{"formula": "Y2SeS2", "sg": "C2/m", "xc": "LDA", "remark": "doubtful: it includes the strain energy of another functional's geometry", "E_mix (ref. Y2Se3 and Y2S3, both C2/m) [meV/atom]": -2.203}
{"formula": "Y2Se2S", "sg": "P-1", "xc": "HSE06", "remark": "doubtful: it includes the strain energy of another functional's geometry", "E_mix (ref. Y2Se3 and Y2S3, both C2/m) [meV/atom]": -1.538}